Computed values

YSc$_5$N$_6$ (yttrium scandium nitride) (space group C2/m) / r2SCAN + spin-orbit coupling / VB spin splitting: 0.00 meV / α (VB spin splitting): 0.00 eV Å / conduction-band spin splitting: 0.00 meV / spin-splitting strength α in the conduction band: 0.00 eV Å
Ag$_2$PbTiF$_8$ (silver lead titanium fluoride) (space group P2/m) / r2SCAN + spin-orbit coupling / VB spin splitting: 0.00 meV / α (VB spin splitting): 0.00 eV Å / conduction-band spin splitting: 0.00 meV / spin-splitting strength α in the conduction band: 0.00 eV Å
LAO (space group C2/c) / r2SCAN + spin-orbit coupling / VB spin splitting: 0.00 meV / α (VB spin splitting): 0.00 eV Å / conduction-band spin splitting: 0.00 meV / spin-splitting strength α in the conduction band: 0.00 eV Å
Li$_6$ZnF$_8$ (lithium zinc fluoride) (space group Fm-3m) / r2SCAN + spin-orbit coupling / VB spin splitting: 0.00 meV / α (VB spin splitting): 0.00 eV Å / conduction-band spin splitting: 0.00 meV / spin-splitting strength α in the conduction band: 0.00 eV Å
C$_{13}$H$_{21}$BrMgO (space group P-1) / r2SCAN + spin-orbit coupling / VB spin splitting: 0.00 meV / α (VB spin splitting): 0.00 eV Å / conduction-band spin splitting: 0.00 meV / spin-splitting strength α in the conduction band: 0.00 eV Å
Sr$_3$ZrSi$_2$O$_9$ (space group P2$_1$/c) / r2SCAN + spin-orbit coupling / VB spin splitting: 0.00 meV / α (VB spin splitting): 0.00 eV Å / conduction-band spin splitting: 0.00 meV / spin-splitting strength α in the conduction band: 0.00 eV Å
KPbBiBr6 (space group P-31c) / r2SCAN + spin-orbit coupling / VB spin splitting: 0.00 meV / α (VB spin splitting): 0.00 eV Å / conduction-band spin splitting: 0.00 meV / spin-splitting strength α in the conduction band: 0.00 eV Å
TlYGeCl$_6$ (space group P312) / r2SCAN + spin-orbit coupling / VB spin splitting: 0.00 meV / α (VB spin splitting): 0.07 eV Å / conduction-band spin splitting: 30 meV
TlC6OF5 (space group P-1) / r2SCAN + spin-orbit coupling / VB spin splitting: 0.00 meV / α (VB spin splitting): 0.00 eV Å / conduction-band spin splitting: 0.00 meV / spin-splitting strength α in the conduction band: 0.00 eV Å
Ag$_2$Ta$_2$(P$_2$O$_7$)$_3$ (space group P6$_3$/m) / r2SCAN + spin-orbit coupling / VB spin splitting: 0.00 meV / α (VB spin splitting): 0.00 eV Å / conduction-band spin splitting: 0.00 meV / spin-splitting strength α in the conduction band: 0.00 eV Å
IrAsSe (space group P2$_1$3) / r2SCAN + spin-orbit coupling / VB spin splitting: 53 meV / conduction-band spin splitting: 0.00 meV
Cs2KGaI4 (space group P2/m) / r2SCAN + spin-orbit coupling / VB spin splitting: 0.00 meV / α (VB spin splitting): 0.00 eV Å / conduction-band spin splitting: 0.00 meV / spin-splitting strength α in the conduction band: 0.00 eV Å
C5H6N2O2 (space group Ibam) / r2SCAN + spin-orbit coupling / VB spin splitting: 0.00 meV / α (VB spin splitting): 0.00 eV Å / conduction-band spin splitting: 0.00 meV / spin-splitting strength α in the conduction band: 0.00 eV Å
Ag$_4$BrClF$_2$ (space group Pmmn) / r2SCAN + spin-orbit coupling / VB spin splitting: 0.00 meV / α (VB spin splitting): 0.00 eV Å / conduction-band spin splitting: 0.00 meV / spin-splitting strength α in the conduction band: 0.00 eV Å
Sc4Hf3O12 (space group P-1) / r2SCAN + spin-orbit coupling / VB spin splitting: 0.00 meV / α (VB spin splitting): 0.00 eV Å / conduction-band spin splitting: 0.00 meV / spin-splitting strength α in the conduction band: 0.00 eV Å
YAgOS (space group Pcca) / r2SCAN + spin-orbit coupling / VB spin splitting: 0.00 meV / α (VB spin splitting): 0.00 eV Å / conduction-band spin splitting: 0.00 meV / spin-splitting strength α in the conduction band: 0.00 eV Å